Calculated properties

crystal  symmetry  theory  remark  ΔE_mix vs. Pm-3n Cr3Ge and Pm-3n Mo3Ge [meV/atom]
Mo5CrGe2  #115  OFR2  doubtful: it includes the strain energy of another functional's geometry  32.7